With DFT (PBEsol), we obtain for CaCuP (calcium copper phosphide) [P63/mmc, no. 194] ((0001) biaxial strain, ε = +1.5%) a density of states within about 0.2 eV of the Fermi level of 0.054 states/eV per atom, an energy relative to the unstrained cell of 5.079 meV/atom and a mean in-plane stress, positive in tension of 3.082 GPa.
With DFT (PBEsol), we obtain for Ti3CN2 [P-3m1, no. 164] (remark: doubtful: the k-mesh, or the interpolation on it, may be too coarse) a density of states within about 0.2 eV of the Fermi level of 0.390 states/eV per atom.